Computed values

Calculations on a neutral B monovacancy (V_{B}) in MgB₂GeO₆ (R3̄, no. 148) (40-atom supercell) with DSH yield a calculated gap between filled and empty levels of 5.560 eV, a net spin moment of the cell of 3 μB and a largest spin moment on one atom of 0.845 μB. Calculations on pyrite-type PbO₂ with r2SCAN+rVV10+SOC yield a calculated gap between filled and empty levels of 0.000 eV. Calculations on neutral antisite Zr on the vanadium sublattice (Zr_{V}) in VZrO₄F (C2/m, no. 12) (28-atom supercell) with HSE06 yield a calculated gap between filled and empty levels of 2.256 eV, a net spin moment of the cell of 1 μB and a largest spin moment on one atom of 0.438 μB. With PBEsol, we obtain for ordered Ag₂CdSnTe₃.₅Se₀.₅ (Cm, no. 8) (well-separated dopants) a calculated gap between filled and empty levels of 0.035 eV.